hybrid DFT (HSE06) run on SrCa2PbTe4 (P2/m), Bi-for-Te substitution (next to 3 Ca, 1 Pb and 2 Sr), 1 of 16 replaced finished: net magnetic moment of the simulation cell (spin only) = 1 μB
DFT (r2SCAN) run on NaLaC2O6 (Pmc2_1), Ba-for-La substitution, 1 of 4 replaced finished: net magnetic moment of the simulation cell (spin only) = 1 μB, maximum local spin moment = 0.111 μB